Computed values

| compound | space group | method | mean spins with what they induce (Ni) [μB] |
|---|---|---|---|
| Mg$_{14}$ZnNiO$_{16}$ | Pmmm, orthorhombic | r2SCAN | 1.93 |